{"compound": "hexagonal vanadium aluminum carbide", "space_group": "P63/mmc", "system": "MAX-phase structure under uniaxial tensile stress along [2-1-10], lateral and shear stresses relaxed to zero", "method": "DFT-r2SCAN", "remark": "this method missed its lab check; run without spin, though a magnetic state lies lower at the highest stress; in r2SCAN an instability sets in before the peak", "ideal tensile strength (first peak of the true stress) [GPa]": 34.2, "ratio of the ideal strength to the Young's modulus": 0.110}
{"compound": "hexagonal rhenium", "space_group": "P63/mmc", "system": "[10-10] tensile deformation with full transverse and shear relaxation", "method": "RPBE", "remark": "the same calculation in r2SCAN missed its lab check; in r2SCAN the structure is unstable, or nearly so, even before it's strained; earlier instabilities weren't tested", "ideal tensile strength (first peak of the true stress) [GPa]": 43.5}